Simulation summary

P21/c-phase ZrO2 doped with germanium (3.12% of cations) and containing uncompensated oxygen vacancies (3.12% of oxygen sites), relaxed lattice parameters and positions (zero stress), one Zr31GeO62 SQS, no configurational averaging by r2SCAN+rVV10 (remark: not checked against measurements) -> relative energy (polar Pca2_1 phase = 0) -24.8 meV per formula unit
antipolar orthorhombic (Pbca) ZrO2 with Zn on 6.25% of the cation sites and compensating vacancies on 3.12% of the O sites, stress-free, one quasi-random Zr30Zn2O62 cell by r2SCAN meta-GGA (remark: not checked against measurements) -> relative energy (polar Pca2_1 phase = 0) -4.8 meV per formula unit